At the ωB97M-V//r²SCAN+rVV10 level, the reaction SiH3CH3(g) → SiH2CH3* + H* (dissociative adsorption; SiH2CH3 goes to the C atom and H to the Si atom) at an atom of a step's edge and a top atom bonded to it (bare C and bare Si) on bilayer-stepped 4H-SiC(0001), otherwise H-saturated (2.62 nm² surface cell) (remark: r2SCAN+rVV10 missed its lab check on barriers) shows an activation barrier from the adsorbed state of 0.27 eV, a relative energy of the transition state (zero = separated reactants) of -0.42 eV and an E$_{a}$,rev of 2.39 eV.
According to r²SCAN+rVV10, the reaction O-H* + HfCl4 → O-HfCl3* + HCl (first ligand exchange) on α-cristobalite SiO2(101) with 2.4 OSiMe3 and 2.4 OH per nm² (1.63 nm² surface cell) (remark: this method missed its lab check on barriers) has an activation barrier from the adsorbed state of 0.67 eV, a relative energy of the transition state (zero = separated reactants) of -0.30 eV, a reverse barrier from the adsorbed products of 0.29 eV and an E$_{a}$,overall incl. desorption (largest energy increase from any state to a later one) of 0.84 eV.
At the HSE06-D3(BJ)//r²SCAN+rVV10 level, the etch step (*Ge)(*Si)(*SiH)SiF + HF(g) + H2O(g) → (*Ge)(*Si)SiF2 + *SiH2 + H2O(g) (HF breaking the Si-Si dimer bond, with H2O as the proton's relay; Ge in place of one of the site's Si neighbours) on (2×1)-reconstructed Si(100) carrying one H on every dimer atom (1.18 nm² surface cell) (remark: r2SCAN+rVV10 missed its lab check on barriers) shows an intrinsic activation energy (relative to the adsorbed reactant) of 1.07 eV, an apparent activation barrier relative to the separated reactants of 0.34 eV and a reverse barrier from the adsorbed products of 1.92 eV.
At the r²SCAN+rVV10 level, the reaction Hf(NO3)4 → Hf(NO3)3* + NO3* (with one of the surface's OH pulled off it and onto the Hf) on amorphous Ta$_{2}$O$_{5}$ with 4.7×10¹⁴ OH/cm² (1.27 nm² supercell) (remark: this method missed its lab check on barriers; one patch of a glass that a learned potential made; the slab has a lower form) shows an E$_{a}$ from the adsorbed state of 1.48 eV and a ΔE$_{TS}$ (vs. separated reactants) of -1.01 eV.
At the rev-vdW-DF2//r²SCAN+rVV10 level, the reaction BH3(g) → BH2* + H* (dissociative adsorption) at the two atoms of one dimer (bare Si and bare Si) on clean Si(001)-2×1, with one P atom in the nearest like top site that isn't bonded to the site (2.36 nm² cell) (remark: r2SCAN+rVV10 missed its lab check on barriers) shows an activation barrier from the adsorbed state of 0.06 eV, a relative energy of the transition state (zero = separated reactants) of -1.93 eV and an E$_{a}$,rev of 0.05 eV.
At the rev-vdW-DF2//r²SCAN+rVV10 level, the reaction O-HfCl3* + H2O → O-HfCl2(OH)* + HCl (co-reactant's ligand exchange; following O-H* + HfCl4 → O-HfCl3* + HCl; the grafted Hf is bonded to two O and one OH of the surface) on hydroxylated monoclinic-phase ZrO$_{2}$ ($\bar{1}$11), bridging OH site density 4.5 per nm² (1.33 nm² surface cell) (remark: r2SCAN+rVV10 missed its lab check on barriers; a higher saddle may lie on the way; a lower path may exist; the barrier may be largely the molecule's release from another site; the products lie above the transition state; the saddle covers only part of the step) shows an activation barrier from the adsorbed state of 1.07 eV, a relative energy of the transition state (zero = separated reactants) of -0.18 eV and an E$_{a}$,overall incl. desorption (largest energy increase from any state to a later one) of 1.66 eV.
According to RPBE//r²SCAN+rVV10, the reaction Al (adatom) + Ga (top layer) → Al (top layer) + Ga (adatom) (an adatom's exchange into the top layer) on clean GaSb (110) facet (1.58 nm² surface cell) (remark: not checked against measurements; its electronic state is in doubt) has an activation energy E$_{a}$ of 0.57 eV and a barrier for the back reaction out of an intermediate of 1.01 eV.
At the rev-vdW-DF2//r²SCAN+rVV10 level, the reaction O-H* + B2H6 → O-B2H5* + H2 (first ligand exchange) on OH-terminated α-Al$_{2}$O$_{3}$(0001) with a bridging-OH coverage of 15.3 per nm² (1.37 nm² surface cell) (remark: r2SCAN+rVV10 missed its lab check on barriers; a lower path may exist; other bonds change too) shows a forward barrier from an intermediate state of 1.97 eV, a relative energy of the transition state (zero = separated reactants) of 1.30 eV, a reverse barrier from the adsorbed products of 0.55 eV and an E$_{a}$,overall incl. desorption (largest energy increase from any state to a later one) of 1.97 eV.
At the rev-vdW-DF2//r²SCAN+rVV10 level, the reaction HfCp(NMe2)3 → C11H22HfN3* + H* (by C-H scission, on the surface's metal atoms; HfCp(NMe2)3 = (cyclopentadienyl)tris(dimethylamido)hafnium) on (110) face of tungsten with a half monolayer of atomic oxygen adsorbed in threefold hollow positions (2×1 periodicity) (1.13 nm² supercell) (remark: r2SCAN+rVV10 missed its lab check on barriers; crowded by its periodic images) shows an E$_{a}$ from the adsorbed state of 0.91 eV and a ΔE$_{TS}$ (vs. separated reactants) of -0.60 eV.
According to r²SCAN+rVV10, the reaction Cl(g) + H* → HCl(g) (abstraction by a radical) at a surface Si atom at a step's edge on H-covered 4H-SiC(000-1) with bilayer steps (2.62 nm² cell) (remark: this method missed its lab check on barriers; a barrierless path may exist; a carrier lies partly on the slab's underside; no saddle was found; the surface has already gained unpaired spins) has an activation barrier from the adsorbed state of 0.53 eV.
According to r²SCAN+rVV10, the reaction CH3* + H* → CH4(g) (recombinative desorption) at the two atoms of one dimer (Ge-CH3 and Ge-H) on Ge(001)-(2×1), bare except at the reaction site (2.56 nm² surface cell) (remark: this method missed its lab check on barriers) has an activation energy E$_{a}$ of 2.47 eV and a reverse barrier from the adsorbed products of 1.57 eV.
According to r²SCAN+rVV10, the reaction MoCl4* + H2 → MoHCl3* + HCl on Cu2O(100) with 5.6 bridging OH per nm² (a model of copper's native oxide), carrying the product of O-H* + MoCl5 → O-MoCl4* + HCl (1.43 nm² supercell) (remark: not checked against measurements; a lower path may exist) has an E$_{a}$ from the adsorbed state of 1.21 eV and a ΔE$_{TS}$ (vs. separated reactants) of 1.08 eV.